Simulation summary

At the PBE0-D3(BJ)/SMD//B3LYP-D4 level, water-induced Si–N bond scission in aqueous SiF₃-NHCH₃ (a molecular model of SiCN) (3 additional explicit water molecules, pure water, associative mechanism) (remark: this method missed its lab check; in ωB97M-V/SMD it lies below a neighboring minimum, so is no barrier from that side) shows a Gibbs free energy of the first transition state (Si-O bond formation) relative to the separated reactants at 25 °C of 26.0 kJ/mol and a Gibbs free energy change at 25 °C from the separated reactants to the third transition state (2 H transfers) of 8.5 kJ/mol.
At the PBEsol ΔSCF on r²SCAN+rVV10 geometries level, an N atom (bonded to 2 C and Hf; one of 2 alike) of intact adsorbed Hf(NEtMe)4 on O(2×1)/Mo(110) with threefold-hollow adsorption at θ_O = 0.5 (adsorbate coverage of 0.55 per nm²) (remark: not checked against measurements; at best metastable, as a reacted form is lower) shows a core-level N 1s binding-energy shift (relative to N bonded to 2 C and Hf in gaseous Hf(NEtMe)4, after adding the adsorbate-free surface's work function) of -0.30 eV.
At the binary-encounter-Bethe (BEB) theory on G0W0 levels//ωB97X-D3(BJ) level, gaseous AlMe2(OMe) (name: methoxodimethylaluminium) (remark: not checked against measurements) shows an incident electron energy at maximum ionization cross section of 72 eV.
At the DD-r²SCAN level, the Ru_Sn defect in tetragonal rutile tin dioxide (total spin moment of 3 μB in the +1 charge state and 2 μB in the 0 charge state) (remark: such barriers missed their lab check, and real ones can be far lower) shows a classical electron trapping barrier from configuration-coordinate potential energy curves, defect charge +1 before capture of 0.63 eV, a Marcus barrier for electron capture in charge state +1 of 0.65 eV, a hole capture barrier Eb (classical, CCD, initial charge state q = 0) of 0.52 eV and a ΔEb for h⁺ capture (Marcus), initial charge state 0 of 0.47 eV.
At the r²SCAN+rVV10 level, the band of the O-H stretch of hydrogen-bonded OH bonded to Si (the higher in wavenumber of 2 such; one mode per cell) at the reacting site after the step O-SiMe3* + SiH(NMe2)3 → O-SiH(NMe2)2* + SiMe3(NMe2) (earlier: SiMe3(NMe2) binds at O-H and loses NMe2 as HNMe2) on hydroxylated α-cristobalite SiO₂(101) (single silanols, 4.9 OH/nm²) (supercell cross-section 1.6 nm²) (remark: not checked against measurements; the product may have lower forms) shows an IIR per cell (E ⊥ surface) of 16 km/mol.
According to LAK on r²SCAN geometries, an O atom (bonded to 2 Ga and 1 Zn; 2.96 Å from the defect) at an O vacancy holding one H (charge -1; as H on metal; the missing O was bonded to 1 Ga and 2 Zn; nearest metals Ga at 1.7 Å, Zn at 2.0 Å, Zn at 2.3 Å, Zn at 2.8 Å and Ga at 3.6 Å) in Ga-Zn-O in the amorphous phase (Ga:Zn at. ratio 1:1) (remark: such values missed their lab check; a learned potential made the glass; it may ionize in a larger cell; metals trap two of the electrons) has a C_Q(¹⁷O) of 4.47 MHz.
At the HSE06 on r²SCAN geometries level, a Zn atom (bonded to 4 O; 2.86 Å from the defect) at an O vacancy (charge +2; the missing O was bonded to 3 In; nearest metals In at 2.3 Å, In at 2.7 Å, In at 2.8 Å, Zn at 2.9 Å and Zn at 3.0 Å) in In-Zn-O in the amorphous phase (In:Zn at. ratio 2:1) (remark: such values missed their lab check; a learned potential made the glass; includes a lasting rearrangement of the glass) shows a ⁶⁷Zn NMR quadrupolar coupling parameter C_Q of -21.3 MHz.
According to a mean-field microkinetic model on optB88-vdW//rev-vdW-DF2 (worse than guessing on published processes), thermal ALD of Cu on Cu(111) from Cu(P(CH₃)₃)Cp, then CH₃CH(CH₃)OH (doses: 10 Pa for 2 s then 100 Pa for 10 s, with 5 s purges) (remark: this model missed its lab check; the precursor already loosens a ligand as it lands; the model has no sink for the precursor's carbon, so any that stays limits growth; no growth of Cu; that may be false, as this functional puts deposition too far uphill) has a net Cu gain per ALD cycle at a substrate temperature of 100 °C of 0.00 atoms/nm² and a net Cu gain per ALD cycle at a substrate temperature of 200 °C of 0.00 atoms/nm².
At the HISS level, substitutional N on an O site near the amorphous Al₂O₃/amorphous InGa₃Zn₂O₈ interface (1.2 Å into the amorphous Al2O3 from interface 1, at a site bonded to 2 Al + 1 Ga, Fermi level at the VBM of amorphous InGa3Zn2O8, against N2 molecules and O2 molecules) (remark: one site in one model; includes a wider rearrangement of the stack; not checked against measurements) shows a ΔHf (q = +3) of -1.00 eV.
At the DFT-r2SCAN level, WC (tungsten carbide) in P-6m2 (WC-type phase, under pure shear stress on (10-10) along [0001]) shows a frequency of the softest non-translational phonon mode in a small supercell under 14% shear strain (negative values denote imaginary modes) of 3.76 THz.
According to LDA on r²SCAN+rVV10 geometries, a polar o-phase (Pca21) ZrO₂ (001) film with 6 layers of metal ions and vacuum on both sides (c as the polar axis, (1×2) cell, adsorbates: 2 OH⁻ (positive face) and 2 H⁺ (negative face), defects per 53 Å² cell: 2 Ga_Zr and 1 V_O, dopant site: outermost cation layer at the negative polar face) (remark: not checked against measurements) has a Ga solution energy with β-Ga₂O₃ as the Ga source and monoclinic ZrO₂ as the sink of -0.084 eV per Ga.
At the DFT-r2SCAN level, substitutional S on Si sites at the (114)[1-10] symmetric tilt grain boundary of C11b-WSi₂ (one solute per 0.82 nm² of boundary area) (remark: not checked against measurements) shows an E_seg at the most stable segregation site, relative to a substitutional site in bulk WSi₂ (negative if bound) of -1.49 eV.